[LDA] HfPdCu (space group I4mm), (110) surface, 9.5 Å film: density of states within about 0.2 eV of the Fermi level = 0.498 states/eV per atom
[r²SCAN] BaCaPt (100) surface (space group P4/nmm), 7.1 Å thick layer: surface energy = 0.5 J/m2
[HSE] 3R beta-CuCNS, Co at the Cu position (CoCu), 12.5% Co substitution: calculated gap between filled and empty levels = 1.527 eV, net spin moment of the cell = 2 μB, largest spin moment on one atom = 1.863 μB
[HSE06+D3] Zr₂TiS₆ (space group C2/m), sheet, 2 monolayers: mean distance to the nearest neighbour = 2.477 Å, height between the outermost atoms = 8.983 Å, mean spacing of the layers = 6.025 Å
[rev-vdW-DF2] Y₆C₃BrCl₅ (space group Cm): volume = 22 Å³/atom
[r2SCAN+D3(BJ)] NbTi₂SnS₈ (space group C2): volume = 21 Å³/atom
[r²SCAN] Ca2RhIn3 (space group P63/mmc), (10-10) surface, 15.3 Å film: density of states within about 0.2 eV of the Fermi level = 0.542 states/eV per atom
[HSEsol] FeNiTe (space group P3̄m1): magnetic moment = 1.2 μB/atom
[r2SCAN+rVV10] Ti₄Ni₇AgAl₄ (space group P4̄3m) (remark: doubtful): energy of mixing from TiAg2Al and TiNi2Al in the Fm-3m structure = 32.84 meV/atom
[HSE] ZrCuSn (space group P6₃mc), neutral Zr-site vacancy (VZr), 36-atom simulation cell: density of states within about 0.4 eV of the Fermi level = 0.286 states/eV per atom
[HSE] ordered PdGa₀.₂₅Al₀.₇₅ (space group R3), neutral Al-on-Ga antisite defect (AlGa), 32-atom simulation cell: density of states within about 0.4 eV of the Fermi level = 0.233 states/eV per atom
[SCAN+rVV10] TaWAu (space group P4/nmm) (remark: doubtful: it includes the strain energy of another functional's geometry): formation energy = -0.1 eV/atom